Simulation summary

Compound  Space group  Method  Result
Na5KSe3  Cmcm  HSE06  calculated E_gap 2.9 eV
AgCuY4  P4/mmm  r²SCAN  mean atomic volume 26 A^3/atom
In4La5Sr  P4/mmm  r²SCAN  average Sr Bader charge 0.81 e; average La Bader charge 0.88 e; average In Bader charge -1.30 e
NiPtCuZn  F-43m  r²SCAN  partial DOS of Ni 3d states at E_F per eV and Ni atom 0.27; partial DOS of Pt 5d states at E_F per eV and Pt atom 0.11; partial DOS of Cu 3d states at E_F per eV and Cu atom 0.12; partial DOS of Zn 3d states at E_F per eV and Zn atom 0.009
Ba4Cu3Zn  Pmm2  r²SCAN  C11 43.3 GPa; C12 6.0 GPa; C13 7.4 GPa; C22 32.7 GPa; C23 11.1 GPa; C33 9.5 GPa
VCu2O5  Pnnm  r²SCAN shifted to the HSE06 gap  calculated absorption onset relative to the band gap 0.05 eV; energy at which direct absorption first reaches 10 per micrometre 1.65 eV; direct-transition absorption coefficient α(589 nm) 52 per μm; ideal PCE at 0.5 μm absorber thickness (direct transitions only) 29.0 %
Ag3SeF2  Immm  r²SCAN  unscreened Drude plasma energy 3.20 eV; smallest eigenvalue of the unscreened plasma frequency tensor 0.84 eV; ħω of the lowest plasmon 2.73 eV; onset of interband transitions 0.35 eV; optical transparency window width ΔE above the plasmon 0.35 eV; solar absorptivity of the opaque material 64 %
AcRbSeS  R3m  r²SCAN+rVV10  Ac–S nearest-neighbor distance 3.01 angstrom; Ac–Se nearest-neighbor distance 3.12 angstrom; Rb–Se nearest-neighbor distance 3.44 angstrom
Zn4Rh2Ca  P4_2/mnm  r²SCAN  partial DOS of Ca 3d states at E_F per eV and Ca atom 0.25; partial DOS of Rh 4d states at E_F per eV and Rh atom 0.42; partial DOS of Zn 3d states at E_F per eV and Zn atom 0.012
ZnRu2Si  Cmcm  r²SCAN  energy width ΔE of the hyperbolic window 0.00 eV; mean interband ε″ (800–2500 nm) 30
Al4AuCu15  P4/mmm  r²SCAN  g(E_F) 0.32 per eV per atom
Pt2CaGeSi  P4/nmm  r²SCAN  imaginary part of the interband dielectric function at 0.5 eV 58; imaginary part of the interband dielectric function at 0.75 eV 54; imaginary part of the interband dielectric function at 1 eV 36; imaginary part of the interband dielectric function at 1.25 eV 30; imaginary part of the interband dielectric function at 1.5 eV 22; imaginary part of the interband dielectric function at 2 eV 12
Ra2Mg(BO3)2  R-3m  r²SCAN shifted to the HSE06 gap  energy at which direct absorption first reaches 1 per micrometre 6.53 eV; calculated absorption onset relative to the band gap 0.46 eV; energy at which direct absorption first reaches 10 per micrometre 7.64 eV; direct-transition absorption coefficient α(589 nm) 0.00 per μm; ideal PCE at 0.5 μm absorber thickness (direct transitions only) 0.0 %
Ni3CuS8  R-3  r²SCAN  slope of ln(magnetic moment) vs. ln(volume) 0.59; hydrostatic bulk modulus 92.1 GPa
BaGeF6  R-3m  r²SCAN  effective mass of electrons 0.62 m₀
BaTi2P4O14  C2/c  r²SCAN+U  net magnetization 0.1 Bohr magnetons per atom